Simulation summary

Crystal, Space group, Method, Remark, "E_mix (ref. CuSiO3 and CuSiS3, both Pmma) [meV/atom]"
CuSiSO2, No. 26, TM, doubtful: it includes the strain energy of another functional's geometry, 34.97